DFT results

Ag4Si(1 1 0) surface (space group P-421c, no. 114), 7.7 Å film by HSE -> calculated bandgap energy 0.00 eV
Sc2Te, (100) film, about 8 Å thick, with Al for the outermost Sc by HSE -> calculated bandgap energy 0.00 eV
Ta4Nb3W3 (space group Amm2) by HSE -> calculated bandgap energy 0.00 eV
CsMgI3(10-10) surface (space group P63/mmc, no. 194), 14.1 Å film by DFT-LDA -> calculated bandgap energy 3.24 eV; vs measured: bulk CsMgI3 (CsNiCl3 type, P63/mmc): band gap = 4.8 eV (approximate value)
Sb2S3 (space group P-1, no. 2) by rVV10 -> calculated bandgap energy 1.60 eV; vs measured: Sb2S3 (Pnma): band gap = 1.7 eV (0 K)
HfTe (space group P4/nmm) by HSEsol -> calculated bandgap energy 0.00 eV
Hf2PtSe4Te2 (space group Cm, no. 8), nanosheet, 2 layers by HSE06+D3 -> calculated bandgap energy 0.73 eV
SrAu2AgZn2 (space group P-3m1) by r²SCAN -> calculated bandgap energy 0.00 eV
Ca2ZnNSb (space group P21/m, no. 11) by mTASK -> calculated bandgap energy 1.15 eV
Sr3As2 (space group Immm) by HSE -> calculated bandgap energy 0.70 eV
Zr4N3 (space group I4/mmm, no. 139) by HSEsol -> calculated bandgap energy 0.00 eV
MgCd2STe2 (space group P3m1) by HSE -> calculated bandgap energy 1.33 eV
Mg3Ga (space group P-6m2) by HSE -> calculated bandgap energy 0.00 eV
CaTiSb2 (space group R3m) by MGGAC -> calculated bandgap energy 0.00 eV
Co2Fe3Ni3 (space group P4mm, no. 99) by HSE -> calculated bandgap energy 0.00 eV
InGa3Se3S (space group Pm) by r2SCAN+D3(BJ) -> calculated bandgap energy 1.28 eV
La3InGe(1 1 0) surface (space group Fmmm, no. 69), 8.7 Å film by GGA-PBEsol -> calculated bandgap energy 0.00 eV
Hf2NbAg(1 1 0) surface (space group P4/mmm, no. 123), 4.8 Å film by GGA-PBEsol -> calculated bandgap energy 0.00 eV
A15 Nb3Ge by HSEsol -> calculated bandgap energy 0.00 eV; vs measured: band gap = 0 eV (A15, a metal, no gap)
TiSiC2 (space group Pmc21) by PBEsol+DMFT -> calculated bandgap energy 0.66 eV
Ca3ZnAl3Sn2 (space group P-62m, no. 189) by r2SCAN+SOC -> calculated bandgap energy 0.00 eV
SrLaAgSe3(1 0 0) surface (space group P21/m, no. 11), 15.3 Å film by HISS+SOC -> calculated bandgap energy 2.32 eV
NbCr (space group Pm-3m, no. 221) by HSE -> calculated bandgap energy 0.00 eV
Ag4Al7 (space group C2/m, no. 12) by HSE12s -> calculated bandgap energy 0.00 eV
Sn2Se3(0001) surface (space group R-3c, no. 167), 9.7 Å film by HSEsol -> calculated bandgap energy 0.00 eV
NaLiV2Se3S (space group C2/m, no. 12) by HSE -> calculated bandgap energy 0.70 eV
ordered BaSe0.5Te0.5 (space group Pmmn, no. 59) by HSE (remark: doubtful: the k-points may have missed a band edge, or a crossing of bands) -> calculated bandgap energy 2.29 eV
Ti2Co2Cu(1 0 1) surface (space group P4/mbm, no. 127), 10.5 Å film by r²SCAN -> calculated bandgap energy 0.00 eV
Rb2TlBr3(0 1 0) surface (space group Immm, no. 71), 10.1 Å film by HSE12 -> calculated bandgap energy 5.02 eV
ScHfNi, slab cut parallel to the (001) plane, about 8 Å thick (on the ordered crystal's own axes) by HSE -> calculated bandgap energy 0.00 eV
TaNb2W2Mo (space group Cmmm), (100) surface, 9.6 Å film by r2SCAN+SOC -> calculated bandgap energy 0.00 eV
Ag2HgGeSe3Te (space group Cm), (010) surface, 4.2 Å film by HSE12 -> calculated bandgap energy 2.76 eV